DFT-r2SCAN run on A15 Ta3Sn, uniaxially strained by +1% along [111] finished: density of electronic states g(E) within roughly 0.2 eV on either side of the Fermi level = 1.052 states/eV per atom, energy difference ΔE with respect to the unstrained lattice = 0.577 meV atom⁻¹, tension-positive uniaxial stress = 0.868 GPa
DFT-r2SCAN run on Ir2Ni2Ge3Si (#6), +3% biaxial strain parallel to (010), zero out-of-plane strain finished: density of electronic states g(E) within roughly 0.2 eV on either side of the Fermi level = 0.290 states/eV per atom, energy difference ΔE with respect to the unstrained lattice = 29.75 meV atom⁻¹, mean in-plane normal stress in the tension-positive convention = 10.44 GPa
N12 run on La2Rh4CoBi3 (#115) finished: density of electronic states g(E) within roughly 0.2 eV on either side of the Fermi level = 0.887 states/eV per atom, largest single-site spin moment (m_max) = 1.619 μB
DFT-r2SCAN run on YZnGa (#44), uniaxially strained by -1% along [001] finished: density of electronic states g(E) within roughly 0.2 eV on either side of the Fermi level = 0.569 states/eV per atom
DFT-r2SCAN run on LiCuVF6 (#149) (remark: doubtful) finished: density of electronic states g(E) within roughly 0.2 eV on either side of the Fermi level = 0.394 states/eV per atom, DOS spin polarization near EF = 100 %, largest single-site spin moment (m_max) = 1.591 μB
DFT-PBEsol run on CoFe5 (Amm2), +2.4% uniaxial strain along [100], other dimensions held (remark: doubtful) finished: density of electronic states g(E) within roughly 0.2 eV on either side of the Fermi level = 1.176 states/eV per atom, DOS spin polarization near EF = 5.85 %, largest single-site spin moment (m_max) = 1.101 μB, energy difference ΔE with respect to the unstrained lattice = 8.682 meV atom⁻¹, tension-positive uniaxial stress = 11.24 GPa
DFT-r2SCAN run on W3Pd2 (#139) finished: density of electronic states g(E) within roughly 0.2 eV on either side of the Fermi level = 0.684 states/eV per atom
r2SCAN-L run on Mo7Co (#229) finished: density of electronic states g(E) within roughly 0.2 eV on either side of the Fermi level = 0.806 states/eV per atom, DOS spin polarization near EF = 14.92 %, largest single-site spin moment (m_max) = 1.580 μB